| Crystal | Symmetry | System | Theory | Remark | Result |
|---|---|---|---|---|---|
| TaN | P-62m | Au on N's site, rich limits set by the pure elements or spontaneous vacancies, ignoring other compounds | r²SCAN | not checked against measurements; may not be converged with the cell's size | heat of solution of bulk gold at the Ta-rich limit 7.12 eV; heat of solution of bulk gold at the N-rich limit 9.82 eV |
| a Si dangling bond (backed by three Si) with added S near the interface of HfO2 on Si(001) | - | 0.6 Å into the Si from interface 1, the upper (001) face of Si against HfO2 | HSE06 | one site in one model; the site was built around H, so may be tight; a lower structure may be missing; the passivant also bonds to other atoms; a nearby site is lower; a lower state of another sort isn't counted; its depth differs with its charge; not checked against measurements | detachment energy of sulfur as a free atom, with the charge state staying at -1 3.53 eV |
| inward migration of atomic chlorine at the (100) surface of copper | - | Cl coverage 1.7 nm⁻², inward, lowest-energy surface site → lowest-energy site at 2.15–4.3 Å depth | BEEF-vdW + harmonic transition-state theory on rescaled rev-vdW-DF2 geometries and vibrations | not checked against measurements; a lower route may have been missed; the saddle leads to a state with a displaced host atom | log10 k (k in s⁻¹) at 200 °C -46.2; log10 k (k in s⁻¹) at 300 °C -36.2; log10 k (k in s⁻¹) at 400 °C -29.1 |
| clean α-quartz SiO2(0001) with siloxane-bridge termination | - | etch step (*O)2SiF2 + HF(g) + H2O(g) → (*O)SiF3 + *OH + H2O(g) (HF breaking the Si-O back bond, with H2O as the proton's relay; once the site has reacted with 2 HF), simulation cell of 1.44 nm² | r2SCAN+rVV10 | so low a frequency is only rough | transition-state imaginary frequency ν‡ (lower limit) 154 cm^-1 |